According to a learned potential, quasi-harmonic to first order, on a structure that the potential relaxed and DFT didn't, Ba₂VSi₂O₇Br [P4bm] has an average linear thermal expansion coefficient at 300 K (machine-learning potential) of 7.9 10⁻⁶/K, a mean linear thermal expansion coefficient from 300 to 1000 K predicted by a machine-learning potential of 9.0 10⁻⁶/K, an average Grüneisen parameter at 300 K from a machine-learning potential of 1.12, a (∂P/∂T)_V at 300 K from a machine-learned interatomic potential of 2.23 MPa/K, a linear thermal expansion coefficient along the a axis at 300 K from a machine-learning potential of 3.5 10⁻⁶/K and a linear thermal expansivity parallel to b at T = 300 K (machine-learned force field) of 3.5 10⁻⁶/K.

At the PET-OMAD, quasi-harmonic to first order (on a structure that the potential relaxed and DFT didn't) level, K4Zn3Ga2Sb3 [P-6m2] shows an average linear thermal expansion coefficient at 300 K (machine-learning potential) of 27.3 10⁻⁶/K, an average Grüneisen parameter at 300 K from a machine-learning potential of 1.36, a linear thermal expansion coefficient along the a axis at 300 K from a machine-learning potential of 7.7 10⁻⁶/K, a linear thermal expansivity parallel to b at T = 300 K (machine-learned force field) of 7.7 10⁻⁶/K and an αc (300 K, MLIP) of 66.6 10⁻⁶/K.